Simulation summary

WC run on AgNiF4 in Cmmm finished: magnetization M = 0.19 Bohr magnetons per atom
PBEsol run on monoclinic Y2ZrO5 in C2/c, no. 15, +2.25% biaxial strain in the (001) plane, other dimensions held finished: elastic strain energy = 15.99 meV per atom, average in-plane normal stress (+ tensile, − compressive) = 7.909 GPa
PBEsol run on tetragonal GeV2Te4 in I-4m2, no. 119, on the lattice of GeSb2Te4 finished: average nearest-neighbor distance = 2.787 angstrom, mean distance d_avg of the 6 nearest atoms from the V site = 2.927 angstrom
GFN1-xTB (tight binding) run on trigonal ordered Si0.5Ge0.5 in P3m1, no. 156, +3% biaxial strain in the (11-20) plane, other dimensions held finished: computed energy gap = 0.15 eV; vs experiment: Si0.5Ge0.5 (alloy, amorphous): optical gap 1.45 eV (film, hydrogenated a-Si,Ge:H, about 50 at.% Ge, glow discharge, Tauc plot)